DFT results

Crystal  Case  Theory  Remark  Result
zinc-blende GaP  cobalt on the gallium site, charge state -1, 3 unpaired electrons, free-carrier scattering neglected, defect concentration 1 × 10²⁰ cm⁻³  HSE06 (partly with r2SCAN force constants) + T-matrix and Boltzmann transport  the same calculation in r2SCAN missed its lab check on dopants that give free carriers; the defect's scattering is probably a little low; leaves out scattering by the defect's spin or reorientation; the change in the bonds probably reaches beyond the atoms calculated  ⟨τ_ph-def⁻¹⟩ at 0.5 THz 0.0042 ns⁻¹; ⟨τ_ph-def⁻¹⟩ at 1 THz 0.069 ns⁻¹; ⟨τ_ph-def⁻¹⟩ at 1.5 THz 0.37 ns⁻¹; ⟨τ_ph-def⁻¹⟩ at 2 THz 1.3 ns⁻¹; ⟨τ_ph-def⁻¹⟩ at 3 THz 8.3 ns⁻¹
product complex for MoOF4 + SiH(NH2)3 → MoH(O)F3 + SiF(NH2)3 in the gas phase  singlet; second reactant: a molecular model of a hydride on nitride; surface modeled: silicon nitride  ωB97X-D3(BJ)  -  entropy minus the summed entropies of the isolated reactants, all at 1 bar and 298 K -163.9 J/(mol K); Mo–N distance for the extra bond between the two reactants 2.44 Å; Mayer bond order of the additional Mo–N bond between the two reactants 0.34; Hirshfeld charge of the first reactant fragment -0.26 e
OH adsorbed on hydroxylated wurtzite ZnO(10-10), with 3.0 terminal OH, 3.0 bridging OH and 3.0 H2O per nm²  coverage 0.75 per nm², reacted: OH2 (with H from the surface, unbound)  RPBE-D3//r2SCAN+rVV10  not checked against measurements; other products may be lower  reactive adsorption energy from the gas (negative if exothermic) -0.91 eV
gas-phase conversion of Rh(CH2CHCH2)3 to Rh(CH2CHCH2)2I via protonolysis by HI with release of CH3CHCH2  -  PW6B95-D3(BJ)//ωB97X-D3(BJ)  the same calculation in ωB97M-V missed its lab check on activation energies  ΔH‡(298 K) relative to separated reactants on the singlet surface 22.7 kJ mol⁻¹
rutile-type IrO2  (101)-oriented single crystal, current direction [010], completely diffuse boundary scattering at the surfaces  r2SCAN + a Boltzmann size-effect model  not checked against measurements; its bulk resistivity comes from a calculation that missed its lab check  line resistivity at 295 K (5 nm CD, aspect ratio 1) 25.8 μΩ cm; line resistivity at 295 K (10 nm CD, aspect ratio 1) 16.7 μΩ cm; line resistivity at 295 K (20 nm CD, aspect ratio 1) 11.9 μΩ cm
amorphous Si40C44H60 (SiC:H, [H] = 42 at.%)  reaction Si-C + H2 → Si-H + H-C of one molecule with one Si-C bond, at one 1.94 Å bond picked for a low transition state, with the attacked Si bonded to 3 C and 1 Si, and the leaving C to 1 H and 3 Si at angles of 105°, 111° and 112° to the bond  r2SCAN+rVV10  the glass is a bond-switching model; other bonds change too  ZPE(TS) − ZPE(free gas) − ZPE(empty glass) 0.12 eV
amorphous SiO2 with 4.1 Si-CH3 per nm²  band of the C-H stretch of CH3 bonded to Si (one mode per cell), cell area 1.5 nm²  PBEsol  not checked against measurements; one small patch, and a learned potential made the glass; rough, from few k-points  absolute IR intensity A per cell (E ∥ surface, both directions summed) 4.0 km/mol
amorphous Si3N4 with 4.3 NH2 and 4.3 NH per nm²  Mo(CO)6 adsorbed on a full inhibitor layer of benzotriazole (bound by benzotriazole + NH2* → C6H4N3* + NH3; 3.4 per nm²), 1.16 nm² cell, gas at 10 Pa  transition-state theory on rev-vdW-DF2//r2SCAN+rVV10  not checked against measurements; one patch of a glass that a learned potential made; the slab has a lower form; with estimated vibrations  log10 of the equilibrium fractional coverage by the intact molecule at 250 °C, ignoring reactions -8.5
clean RuAl(110)  surface Ru atom (bonded to 6 Al and 4 Ru, and to I of the adsorbate; 0.1 Å above the adsorbate-free surface's top heavy atom; one of 2 alike) beside intact adsorbed SiH2I2, areal coverage of 1.00 per square nanometer  r2SCAN+rVV10  at best metastable, as a reacted form is lower  shortest Ru–Al bond length 2.58 Å; length of the longest ruthenium–aluminum bond 2.65 Å; smallest bond length d(Ru–Ru) 3.00 Å; max. Ru-Ru bond distance 3.05 Å; Ru(surface)-I(adsorbate) bond distance 2.70 Å
the gas-phase ion-pair formation e⁻ + IrCl(CO) → IrCl⁻ + CO⁺ + e⁻  -  CCSD(T)//ωB97X-D3(BJ)  not checked against measurements; a ground state's spin is unsure  thermodynamic threshold (T = 0 K) 14.54 eV
A15 BiNb3  at the r2SCAN equilibrium geometry  r2SCAN + Boltzmann transport with a constant relaxation time  this method missed its lab check on Hall coefficients for a constant mean free path; the mean Hall coefficient's sign depends on the scattering that is assumed  ordinary Hall effect (OHE) coefficient at 295 K (weak field, negative for electrons) -1.20 ×10⁻¹⁰ m³/C
gas-phase reaction Ta(NtBu)(NMe2)3 + H2 → Ta(NtBu)H(NMe2)2 + HNMe2  -  transition-state theory on ωB97M(2)//PBE0-D3(BJ)  not checked against measurements  log10 of the rate per molecule in s⁻¹ at a co-reactant partial pressure of 100 Pa and 200 °C -7.6; log10 of the rate per molecule in s⁻¹ at a co-reactant partial pressure of 100 Pa and 300 °C -5.6; log10 of the rate per molecule in s⁻¹ at a co-reactant partial pressure of 100 Pa and 400 °C -4.1
reaction 2 TiSi(s) + Si2H6(g) → 2 TiSi2(s) + 3 H2(g)  -  RPBE//rev-vdW-DF2  not checked against measurements  ΔE_rxn (electronic) -0.27 eV; Δ_rG at 200 °C, p_i = 1 bar for every gas -1.30 eV; Δ_rG at 300 °C, p_i = 1 bar for every gas -1.49 eV; Δ_rG at 400 °C, p_i = 1 bar for every gas -1.69 eV
antipolar orthorhombic (Pbca) ZrO2 with Co on 9.38% of the cation sites and compensating vacancies on 4.69% of the O sites  stress-free, one quasi-random Zr29Co3O61 cell  r2SCAN+rVV10  -  V per cation 33.47 Å^3; net spin magnetization per simulation cell (FM initial moments) 9 μB
polar Pca2₁ ZrO2 containing Sc on 12.5% of cation sites together with compensating O-site vacancies on 3.12% of O sites  cell and ions relaxed to zero stress, single Zr28Sc4O62 SQS cell, single-domain state, 1 along the long axis, 3 along P measured from the fluorite phase  r2SCAN+rVV10  not checked against measurements; the polar phase is strongly distorted  second-order elastic constant C44 60 GPa; second-order elastic constant C55 56 GPa; second-order elastic constant C66 82 GPa
aqueous reaction between HF and Si(OH)3-CH2SiH3 (a cluster analogue of SiC or SiCO) that breaks the Si–C linkage  1 further explicit water, etchant at 1 mol/L, dissociative path  PBE0-D3(BJ)/SMD//B3LYP-D4  this method missed its lab check  Gibbs energy of activation at 25 °C taken as the largest increase from the reactants or any preceding minimum 157.5 kJ mol⁻¹; log10 of the Eyring rate constant per bond (s⁻¹) at 25 °C and 1 M etchant -14.8
antipolar orthorhombic (Pbca) HfO2 with Ti on 25% of the cation sites  stress-free, one quasi-random Hf24Ti8O64 cell  PBEsol  not checked against measurements  energy above the polar orthorhombic phase (Pca2_1) -9.3 meV per formula unit
CH3NC(CH3)NC on the mixed aluminum/rhodium-terminated RhAl (110) surface  -  optB88-vdW//rev-vdW-DF2  the same calculation in rev-vdW-DF2 missed its lab check  reaction energy to form it from the gases CH4, NH3 and H2 4.50 eV
polar orthorhombic (Pca21) ZrO2 with Ba on 9.38% of the cation sites and compensating vacancies on 4.69% of the O sites  stress-free, one quasi-random Zr29Ba3O61 cell  LDA  not checked against measurements; the polar phase is strongly distorted  lattice parameter a 5.220 Å; unit-cell dimension along the b axis 5.076 Å; lattice parameter c 5.130 Å
clean C54-TiSi2(001)  Pt atom (bonded to 4 C, and to 2 Si of the surface) of intact adsorbed Pt(MeCp)Me3, areal coverage of 0.64 per square nanometer  r2SCAN+rVV10  the thin slab distorts; the surface is metastable, as it has a lower form; partly dissociated, with a bond stretched by over 18%; at best metastable, as a reacted form is lower  shortest Pt–C bond length 2.10 Å; length of the longest platinum–carbon bond 2.28 Å; shortest Pt–Si_surf bond distance 2.41 Å; largest Pt(adsorbate)–Si(surface) bond distance 2.42 Å; z coordinate relative to the highest non-hydrogen atom of the slab without adsorbate 2.0 Å
aqueous [Ti(C2H4NO2)2(OH)2]  distorted octahedral, singlet, ligand bound by 2 amine N and 2 carboxyl O; ligand, in any protonation state: glycinate  ωB97M-V/SMD//B3LYP-D4 with no outer waters  -  IAO net charge q(Ti) 1.46 e; mean intrinsic atomic orbital charge per glycinate ligand -0.39 e; average intrinsic atomic orbital (IAO) charge per OH ligand -0.34 e; q_IAO(most positive H) 0.415 e
the reaction cyclo[CCHCH(O)CH2CH2CH]* → cyclo[CCCH2CH2CH(O)CH]* + H* on W(110)  -  r2SCAN+rVV10//rev-vdW-DF2  the same calculation in rev-vdW-DF2 missed its lab check  activation energy (E_a) relative to the adsorbed reactant state 0.29 eV
a shorted capacitor of polar (Pca21) ZrO2 (001) between Nb(110) electrodes  8 cation planes thick, bcc Nb strained to fit the film, abrupt single-domain model, polarization counted from cubic fluorite, at the interface that the polarization points away from  r2SCAN+rVV10  not checked against measurements  distance between the film's outermost cation plane and the first electrode plane 2.86 Å; electrode rumpling (first atomic layer) 0.19 Å; areal Bader charge density of the nearer half of the electrode 4.56 e/nm²; average net charge on the film's outermost oxygen atoms from Bader analysis -1.36 e; maximum protrusion of film oxygen beyond the film's outermost cations 1.60 Å
TiN(111) ending in a complete oxygen layer at the would-be nitrogen sites, with every third O atom bonded to H  reaction O-H* + MoOF4 → O-MoOF3* + HF, 0.93 nm² supercell, gas pressure 10 Pa  transition-state theory on rev-vdW-DF2//r2SCAN+rVV10  not checked against measurements; with estimated vibrations  Arrhenius activation energy of the gaseous product's desorption step, 250 °C 0.52 eV; log10 of the desorption rate constant of the gaseous product in s⁻¹ at 250 °C 11.2